When an In atom (bonded to 7 O at 2.16 to 2.49 Å) in amorphous indium zinc oxide with an atomic In:Zn ratio of 1:2 (defect-free, quenched sample 3) is calculated with r2SCAN (remark: such values missed their lab check, which had only other elements; a learned potential made the glass), the quadrupole coupling C_Q of ¹¹⁵In is 118 MHz and the field-gradient asymmetry η is 0.55. When the Mg_{i} defect in rutile tin dioxide (charge +2, no free-carrier scattering, 1e20 defects/cm³, averaged over directions) is calculated with PBEsol (partly with r2SCAN force constants) + T-matrix and Boltzmann transport (remark: the same calculation in r2SCAN missed its lab check on dopants that give free carriers; the defect's scattering is probably a little low), the lattice thermal conductivity at 300 K (with only the defect's force-constant change, as if it had no mass) is 26.7 W/(m K). We ran r2SCAN with half a core hole on an O atom (neighbours Ga at 1.88 Å (which has 4 O), In at 2.03 Å (5 O), In at 2.11 Å (3 O); 3.15 Å from the defect) at an O vacancy (charge 0; the missing O was bonded to 1 In and 2 Ga; nearest metals In at 1.6 Å, Ga at 1.6 Å, Ga at 2.5 Å, Ga at 3.3 Å and Ga at 3.6 Å) in low-density a-InGaZnO4 (ρ = 4.75 g/cm³) (remark: such values missed their lab check; a learned potential made the glass; includes a lasting rearrangement of the glass) and found that its shift of the onset of the O K-edge absorption (relative to the same atom without the defect) is -0.42 eV and its shift of the centroid of the O K-edge absorption (relative to the same atom without the defect) is -0.16 eV. We ran PBEsol on diffusion of the interstitial C along the coincidence interface of Si-terminated CoSi2(111) with bcc Ta(110) (matched at 5:8 surface cells, rotated by 24.7°, Ta strained by 0.5% and -1.5%) (remark: the same calculation in r2SCAN missed its lab check; an idealized interface; the defect probably lies lower away from the interface; the defect's lowest form includes an antisite, and might come apart; some host atoms leave their sites in the lowest form) and found that its segregation energy from the same defect in bulk CoSi2 (negative if bound) is -2.86 eV. We ran HSE06 on the Pd_{Ga} defect in zinc-blende gallium arsenide (charge 0, spin 3/2, about Td symmetry, nucleus: Ga with 4 As at 2.45 Å, 6.92 Å from the atom with the most spin, mean of 12 alike) (remark: the ground state is unsure) and found that its net spin on the atom (in its Voronoi cell) is 0.001 electrons. When a surface Ru atom (bonded to 2 H and 9 Ru; level with the adsorbate-free surface's top heavy atom; one of 3 alike) beside reacted Mo(NtBu)2(NMe2)2 (turned into C12H31MoN4 (with H from the slab, with no bond to the surface)) on Ru(0001), with a full layer of H in fcc hollows (coverage 0.63 per nm²) is calculated with RPBE ΔSCF on r2SCAN+rVV10 geometries (remark: its lab check passed, but had no case like this; other products may be lower), the core-level Ru 3d5/2 binding energy (from the Fermi level, calibrated to one measured line) is 279.72 eV and the core-level Ru 3d5/2 binding-energy shift (relative to the substrate's own line) is -0.27 eV. When gaseous SiHF2N(CH3)2 is calculated with ωB97X-D3(BJ), the dipole moment is 2.66 D. We ran ωB97X-D3(BJ) on the formation of Ni(SiCl3)Cl from NiCl2 and SiCl2 via gas-phase insertion and found that its Ni-Cl distance (reacting bond in the first reactant) is 2.07 Å, its Ni-Cl Mayer bond order (reacting bond in the first reactant) is 1.15 and its Hirshfeld charge on the Ni in the first reactant is 0.41 e. We ran HISS on the W_{Al} defect in 2H-aluminum nitride (net spin 2 μB at charge +1 and 3 μB at charge 0) (remark: the spin is unsure; such values missed their lab check) and found that its emission width at 0 K (hole capture at charge 0) is 0.49 eV. When an In atom (bonded to 3 Br) of gaseous indium tribromide (InBr3) (isolated molecule) is calculated with all-electron r2SCAN ΔSCF on r2SCAN+rVV10 geometries (remark: its lab check passed, but lacked some of these elements), the core-level In 3d5/2 binding-energy shift (relative to In bonded to 3 C in gaseous InMe3) is 2.43 eV. We ran rev-vdW-DF2//r2SCAN+rVV10 on the etch step *TiF3 + HF(g) → *TiF3-F + H (on 1 O), where F is shared with Ti, Sr and Sr (HF splitting its H-F bond; once the site has reacted with 3 HF) on bare (001) face of tetragonal-phase SrTiO3, terminated by a TiO2 plane (1.21 nm² cell) (remark: not checked against measurements; the product isn't quite the equation's) and found that its reverse barrier (from an intermediate) is 1.07 eV. We ran HSE06 on interstitial H near the interface of Al2O3 on As-terminated GaAs(001) (7.3 Å into the GaAs from interface 2, the lower As-terminated (001) face of GaAs against Al2O3, bonded to 1 As + 1 Ga at charge +1, bonded to 1 Ga at charge -1) (remark: one site in one model; its depth differs with its charge; this method missed its lab check) and found that its effective correlation energy U (charge 0) is -0.53 eV. When InAlP2 (P-4m2) with Ge on 6.25% of the P sites (1.4×10²¹ cm⁻³) (ordered alloy, periodic array of neutral dopants, at the undoped r2SCAN lattice, site symmetry mm2) is calculated with r2SCAN (remark: not checked against measurements), the mean nearest-neighbor distance of Ge is 2.516 Å, the shortest nearest-neighbor distance of Ge is 2.436 Å, the longest nearest-neighbor distance of Ge is 2.596 Å, the displacement of Ge from the lattice site is 0.08 Å and the mean nearest-neighbor distance of the replaced atom in the undoped host is 2.463 Å. When Fe on Ga's site next to Si on Ga's site in beta-Ga2O3 in C2/m (in its lowest form at each charge) is calculated with r2SCAN (remark: its two charges lie on unlike sites or axes; not checked against measurements), the transition level above valence band (+1/0) is 2.77 eV, the pressure coefficient of the transition level's height above the valence band (+1/0) is 18 meV/GPa and the pressure coefficient of the transition level's depth below the conduction band (+1/0) is 27 meV/GPa. We ran HSE06 on r2SCAN+rVV10 geometries on tetragonal P42/nmc ZrO2 with V substituting 6.25% of the cation sites and N substituting 3.12% of the anion sites (stress-free, one quasi-random Zr30V2O62N2 cell) (remark: not checked against measurements) and found that its calculated band gap (counting any defect levels) is 4.1 eV. We ran HSE06 on r2SCAN+rVV10 geometries on Ca/Sn co-doped rocksalt GaN with 25% Ca and 25% Sn on the cation sites (stress-free, one quasi-random Ga24Ca12Sn12N48 cell) (remark: not checked against measurements) and found that its highest filled level relative to the wurtzite phase's (aligned at the anions) is -0.50 eV and its lowest empty level relative to the wurtzite phase's (aligned at the anions) is 0.57 eV. When an H atom (neighbours Zn at 1.62 Å (which has 3 O), In at 1.97 Å (6 O); nearest O at 2.52 and 2.67 Å) at an O vacancy holding one H (charge 0; as H on metal; the missing O was bonded to 2 In and 2 Zn; nearest metals In at 2.0 Å, Zn at 2.1 Å, Zn at 2.3 Å, In at 2.6 Å and Zn at 2.7 Å) in amorphous In-Zn oxide (In:Zn = 1:3) is calculated with LAK on r2SCAN geometries (remark: not checked against measurements; a learned potential made the glass; it may ionize in a larger cell; this form is never the stable one in HSE06), the isotropic ¹H hyperfine coupling is 11.7 MHz, the principal ¹H hyperfine value (smallest in size) is 10.7 MHz, the principal ¹H hyperfine value (middle in size) is 11.2 MHz and the principal ¹H hyperfine value (largest in size) is 13.2 MHz. When the Al_{Y}-H_{i} complex in C-type yttrium oxide (charge 0, spin 1/2, on the Y site with 6 O at a mean 2.28 Å, about C1 symmetry, nucleus: Y with 6 O at 2.20 to 2.46 Å, 3.97 Å from the atom with the most spin) is calculated with PBEsol on HSE06 geometries (remark: this charge is never the stable one; the isotropic part lacks core polarization), the isotropic ⁸⁹Y hyperfine coupling a is -18.3 MHz and the axial ⁸⁹Y hyperfine coupling b (A∥ = a + 2b) is -2.49 MHz. When the reaction O-H* + O-Sn(NMe2)3* → (O)2Sn(NMe2)2* + HNMe2 (later ligand exchange; following O-H* + Sn(NMe2)4 → O-Sn(NMe2)3* + HNMe2; the grafted Sn is bonded to two O of the surface) on hydroxylated HfO2 (monoclinic) (-111), 2.3 terminal + 2.3 bridging OH/nm^2 (1.31 nm² cell) is calculated with r2SCAN+rVV10, the Bader charge of the reacting O atom at the transition state is -1.32 e, the Bader charge of the reacting H atom at the transition state is 0.57 e, the Bader charge of the reacting Sn atom at the transition state is 2.11 e and the Bader charge of the reacting N atom at the transition state is -1.14 e. We ran optB88-vdW//rev-vdW-DF2 on the reaction Al(Me-amd)(CH3)* → Al(Me-amd)* + CH3* on Cu(111) (Me-amd: N,N'-dimethylacetamidinate) (remark: the same calculation in rev-vdW-DF2 missed its lab check) and found that its activation barrier from the adsorbed reactant is 0.98 eV. We ran ωB97M-V with measured sublimation enthalpies and rev-vdW-DF2's formation energy of the solid on the reaction 5 Ni(dmap)2(g) + 3 AlI3(g) → Ni5Al3(s) + 5 Hdmap(g) + 5 CH3N(CH3)CH2C(CH3)O(g) + 9/2 I2(g) (Hdmap: 1-dimethylamino-2-propanol, dmap: 1-dimethylamino-2-propoxide) (remark: this method missed its lab check) and found that its reaction enthalpy at 298 K is 4.19 eV. We ran r2SCAN on cleavage along the (210) plane of iridium (Ir) in Fm-3m (cut between atomic planes 0.86 Å apart) and found that its traction (at a rigid opening of 1.05 Å) is 33.4 GPa, its traction (at a rigid opening of 1.4 Å) is 27.4 GPa, its traction (at a rigid opening of 1.9 Å) is 17.7 GPa, its traction (at a rigid opening of 2.6 Å) is 7.57 GPa and its traction (at a rigid opening of 3.6 Å) is 1.86 GPa. When the aqueous cleavage of the Si-N bond of Si(NH2)F2-N(SiH3)2 (a cluster model of silicon nitride) by two HF (3 further explicit waters, etchant at 1 mol/L, its parts already together, associative path) is calculated with ωB97M-V/SMD//B3LYP-D4 (remark: this method missed its lab check; no saddle was found, so a constrained structure stands in for it), the Gibbs energy of the first transition state relative to the separated reactants (Si-F forms, 25 °C) is 39.3 kJ/mol. We ran HSE06 on Br on P's site in InAlP2 in P-4m2 (with the pure elements as reservoirs) (remark: not checked against measurements) and found that its formation energy with Fermi level in mid gap is 1.15 eV, its most stable charge with Fermi level in mid gap is 2 e, its formation energy with Fermi level at valence band top (charge +2) is -1.12 eV and its formation energy with Fermi level at valence band top (charge 0) is 1.97 eV.